Computed values

According to r²SCAN+U, tetragonal RbSr2Cr2F11 [I4/mmm, no. 139] has an average electron effective mass of 4.80 m0.

At the HSE06 level, monoclinic SrLa3Cu4O10 [Pm, no. 6] shows a maximum absolute local magnetic moment on Cu (atomic-sphere integration) of 0.63 Bohr magnetons.

According to r²SCAN, Ca6Zn2N [Fm-3m] has a logarithmic volume derivative of the magnetic moment of 0.04 and a modulus of hydrostatic compression of 32.2 GPa.

According to r²SCAN, HfNi5 [P6/mmm] has a μ_Hf of -0.06 Bohr magnetons.